Ir4ZnAl3 [R-3m] / r2SCAN / interband ε2 (0.5 eV) 21 / interband ε2 (0.75 eV) 17 / interband ε2 (1 eV) 13 / interband ε2 (1.25 eV) 13 / interband ε2 (1.5 eV) 15 / interband ε2 (2 eV) 14
TaNb2Sn [Ama2] / r2SCAN / interband ε2 (0.5 eV) 75 / interband ε2 (0.75 eV) 47 / interband ε2 (1 eV) 30 / interband ε2 (1.25 eV) 32 / interband ε2 (1.5 eV) 32 / interband ε2 (2 eV) 25